Computed values

formula	space group	theory	remark	result
CrMg6S8	Fm-3m, cubic	r2SCAN	-	average Bader volume of Mg 5.6 Å^3; average Bader volume of Cr 9.6 Å^3; average Bader volume of S 28.9 Å^3
B7ReTb3	Cmcm, orthorhombic	r2SCAN	-	density of states at the Fermi level with spin-orbit coupling 0.32 per eV per atom
C16H14Br2N2O2	P21/c	r2SCAN+rVV10	-	shortest H–N bond length 1.02 Å; shortest C–H bond length 1.08 Å; shortest C–O bond length 1.23 Å; closest C–C contact distance 1.39 Å; shortest C–Br bond length 1.90 Å
AlS4SrY	P2_1/m, monoclinic	r2SCAN	-	n-type DOS effective mass 0.58 mₑ; CB effective density of states at 300 K 1.1e+19 per cm³; CB1–CB2 separation 1.05 eV; m_h 0.91 mₑ; m_h* (DOS) 1.6 mₑ; effective DOS N_v (T = 300 K) 5.2e+19 per cm³
Ca4Zn	P-42_1c, tetragonal	r2SCAN	-	ω_p 3.11 eV; Fermi-surface rms average of v_F 4.25 ×10⁵ m/s; ρλ 23.7 ×10⁻¹⁶ Ω m²; minimum plasma frequency 3.08 eV; largest principal plasma frequency 3.19 eV; figure of merit ρλ along the optimal transport axis 23.4 ×10⁻¹⁶ Ω m²
IrMnRuSi	F-43m, cubic	r2SCAN	-	D(E_F) 0.36 per eV per atom
AsLa8Sb5	I-4, tetragonal	r2SCAN+rVV10	metallic, and in good metals electrons carry most of the heat	Pugh ratio (K/G) 2.01; longitudinal wave velocity 3.85 km/s; shear sound velocity 2.11 km/s; average speed of sound 2.35 km/s; T_D 221 K; κ_ph,min 0.45 W m⁻¹ K⁻¹
Ga3PtY4	Imm2, orthorhombic	r2SCAN	-	bulk modulus B 80 GPa
C16H24Cl4N2Pd	C2, monoclinic	HSE06	-	theoretical energy band gap 3.46 eV
F16Ge7	Cc, monoclinic	r2SCAN+rVV10 shifted to the HSE06 gap	-	long-wavelength refractive index 1.69; optical permittivity ε_opt 2.84; real refractive index (589 nm) 1.72; double refraction at long wavelengths 0.038; birefringence Δn at 589 nm 0.044; V-number 35
K6Na2MnW6O24·12H2O	R-3m, rhombohedral	r2SCAN+U	-	saturation magnetisation μ_0M_s 0.039 T
Ag2BaGeSSe3	Cm, monoclinic	r2SCAN+rVV10	-	ρ 5.65 g/cc